GGA-PBEsol gives Pd₂MgAs (space group Fm-3m) (in the MgPd₂Sb lattice) an average DOS within approximately ±0.2 eV of the Fermi level of 0.385 states/eV per atom and an average Fermi velocity of 5.487 10⁵ m/s.
GGA-PBEsol gives Ga₂CaSe₄ (space group Cccm) a shear sound speed (polycrystalline) of 2.144 km/s and a Debye temperature ΘD from the average sound velocity of 244.2 K.
DFT-LDA predicts that Na₂KP (space group Pmmn) (remark: doubtful) has a hole conductivity effective mass (directional harmonic mean) of 1.277 m₀.
rigid-ion Morse (force field) gives MnSr₂O₃ (space group Immm) (remark: doubtful: it relaxed to a cell whose proportions differ from the given one's by over 8%) a lowest Γ-point phonon frequency excluding acoustic modes (imaginary reported as negative) of -55.98 cm-1.
r²SCAN predicts that AlCo₂Ge₂ (space group P-3m1) has a lattice constant a of 4.023 Å, a unit-cell edge length c of 4.721 Å, a density of 7.281 g/cc, a mean distance to the closest neighbouring atom of 2.375 Å, a minimum first-shell distance around Ge of 2.360 Å and a largest Ge–ligand distance in the first coordination shell of 2.833 Å.
GGA-PBEsol predicts that Cu₂B₂STeSe₂ (space group C2) has an electron effective mass of 0.36 m₀.
r²SCAN gives NiMgO₂ (space group P4/mmm) a density of 5.183 g/cc, a mean distance to the closest neighbouring atom of 2.094 Å, a lattice constant a of 2.966 Å, a unit-cell edge length c of 4.187 Å and a mean bond length between the Ni site and its 4 nearest neighbours of 2.096 Å.
HSE gives Al₂ZnAgBa (space group Imm2) (remark: doubtful: it includes the strain energy of another functional's geometry) a ΔHf of -0.20 eV per atom.